When a Ga atom (bonded to 3 N at 1.91 to 2.00 Å and 1 O at 1.94 Å; bonded to the added O; 1.2 Å into the Al0.25Ga0.75N from the interface at the N face (000-1) of Al0.25Ga0.75N) at an N dangling bond (backed by two Al and one Ga) with O in place of the N (charge 0; 1.0 Å into the Al0.25Ga0.75N from the interface at the N face (000-1) of Al0.25Ga0.75N) in a stack of SiO2 on the polar faces of Al0.25Ga0.75N is calculated with HSE06 (remark: one small model of the interface), the ground-state intrinsic atomic orbital charge q_IAO of Ga is 0.95 e.